Computed values

WO3 (tungstia) in R3c | DD-r2SCANH with spin-orbit coupling | smallest vertical gap relative to the band gap Eg, both from DD-r2SCANH: 0.04 eV
PbSi2O6 in P4_2/mnm | DD-r2SCANH with spin-orbit coupling | smallest vertical gap relative to the band gap Eg, both from DD-r2SCANH: 0.00 eV
RbGeF3 in Pna2_1 | DD-r2SCANH with spin-orbit coupling | smallest vertical gap relative to the band gap Eg, both from DD-r2SCANH: 0.02 eV
LiCaAlF6 (lithium calcium aluminium fluoride) in P-31c | DD-r2SCANH | smallest vertical gap relative to the band gap Eg, both from DD-r2SCANH: 0.05 eV
MgIr2S4 in Fd-3m | DD-r2SCANH with spin-orbit coupling | smallest vertical gap relative to the band gap Eg, both from DD-r2SCANH: 0.02 eV
BeWSiO6 in P312 | DD-r2SCANH with spin-orbit coupling | smallest vertical gap relative to the band gap Eg, both from DD-r2SCANH: 0.58 eV
Si3F10 in P1 | DD-r2SCANH | smallest vertical gap relative to the band gap Eg, both from DD-r2SCANH: 0.00 eV
KCaCdAlS4 in Pc | DD-r2SCANH with spin-orbit coupling | smallest vertical gap relative to the band gap Eg, both from DD-r2SCANH: 0.04 eV
zincblende boron monophosphide in F-43m | DD-r2SCANH | smallest vertical gap relative to the band gap Eg, both from DD-r2SCANH: 2.28 eV
Cu2CdGeSe2S2 in C2 | DD-r2SCANH with spin-orbit coupling | smallest vertical gap relative to the band gap Eg, both from DD-r2SCANH: 0.00 eV
NaLiV2Mo2O12 in P1 | DD-r2SCANH with spin-orbit coupling | smallest vertical gap relative to the band gap Eg, both from DD-r2SCANH: 0.00 eV
W2TeS3 in R3m | DD-r2SCANH with spin-orbit coupling | smallest vertical gap relative to the band gap Eg, both from DD-r2SCANH: 0.28 eV
CsTlSn2S3 in C2 | DD-r2SCANH with spin-orbit coupling | smallest vertical gap relative to the band gap Eg, both from DD-r2SCANH: 0.16 eV
skutterudite CeFe4P12 | DD-r2SCANH with spin-orbit coupling | smallest vertical gap relative to the band gap Eg, both from DD-r2SCANH: 0.02 eV
LaSnSbO6 in P312 | DD-r2SCANH with spin-orbit coupling | smallest vertical gap relative to the band gap Eg, both from DD-r2SCANH: 0.11 eV
pyrochlore Y2Ti2O7 in Fd-3m | DD-r2SCANH with spin-orbit coupling | smallest vertical gap relative to the band gap Eg, both from DD-r2SCANH: 0.00 eV
rhombohedral potassium metaniobate | DD-r2SCANH with spin-orbit coupling | smallest vertical gap relative to the band gap Eg, both from DD-r2SCANH: 0.91 eV
BiGaO3 in R3c | DD-r2SCANH with spin-orbit coupling | smallest vertical gap relative to the band gap Eg, both from DD-r2SCANH: 0.18 eV
ZnGa2SiN4 in I-42m | DD-r2SCANH with spin-orbit coupling | smallest vertical gap relative to the band gap Eg, both from DD-r2SCANH: 0.00 eV
kesterite-type CZGeSe | DD-r2SCANH with spin-orbit coupling | smallest vertical gap relative to the band gap Eg, both from DD-r2SCANH: 0.00 eV
ThVO4Br in C2/m | DD-r2SCANH with spin-orbit coupling | smallest vertical gap relative to the band gap Eg, both from DD-r2SCANH: 0.15 eV
ZnAlAsSe in P3m1 | DD-r2SCANH with spin-orbit coupling | smallest vertical gap relative to the band gap Eg, both from DD-r2SCANH: 0.00 eV
BeGe3O7 in Cmcm | DD-r2SCANH with spin-orbit coupling | smallest vertical gap relative to the band gap Eg, both from DD-r2SCANH: 0.06 eV
ZnGa2Te2Se2 in C2 | DD-r2SCANH with spin-orbit coupling | smallest vertical gap relative to the band gap Eg, both from DD-r2SCANH: 0.18 eV
SiB4O8 in C2 | DD-r2SCANH | smallest vertical gap relative to the band gap Eg, both from DD-r2SCANH: 0.56 eV
Be5Ga2N2S5 in R3m | DD-r2SCANH with spin-orbit coupling | smallest vertical gap relative to the band gap Eg, both from DD-r2SCANH: 0.00 eV
Sc4TiO8 in Amm2 | DD-r2SCANH | smallest vertical gap relative to the band gap Eg, both from DD-r2SCANH: 0.00 eV
NaSnN in P63mc | DD-r2SCANH with spin-orbit coupling | smallest vertical gap relative to the band gap Eg, both from DD-r2SCANH: 0.44 eV
BiHgSbS4 in C2/m | DD-r2SCANH with spin-orbit coupling | smallest vertical gap relative to the band gap Eg, both from DD-r2SCANH: 0.00 eV
Cu5Ga2Al3O10 in R-3m | DD-r2SCANH with spin-orbit coupling | smallest vertical gap relative to the band gap Eg, both from DD-r2SCANH: 0.97 eV
MgAl2SiN4 in Pnma | DD-r2SCANH | smallest vertical gap relative to the band gap Eg, both from DD-r2SCANH: 0.12 eV
GeSiN2 in Pna21 | DD-r2SCANH with spin-orbit coupling | smallest vertical gap relative to the band gap Eg, both from DD-r2SCANH: 0.30 eV